compound, symmetry, system, functional, result, experimental value
α-LiAlO2, R-3m, -, DFT-PBEsol, lattice constant a 2.803 Å; lattice constant c 14.19 Å; density 3.401 g/cm³; mean distance to the nearest neighbour 1.962 Å; mean distance from Al to its 6 nearest neighbours 1.915 Å, "a = 2.801, c = 14.214 Å (α, NaHF2 type), density 3.41 g/cm³ (α)"
Al5N4P, I-4m2, "neutral P monovacancy (VP), 50 atoms/cell", DFT-r2SCAN, mean outward shift of the defect site's first shell of neighbours -0.151 Å; largest shift of a host atom 0.313 Å, -
Zr2PdH2, I4/mmm, -, DFT-HSE06, density of states within about 0.2 eV of the Fermi level 0.548 states/eV per atom, -
Au2Cu, P-62m, "(10-10)-oriented surface, 19.5 Å thick film", DFT-r2SCAN, work function 4.89 eV, -